First-principles data

AlB5N6 (R32), +1% biaxial strain in the (0001) plane | GFN1-xTB (tight binding) | V/N: 10.4 Å^3/atom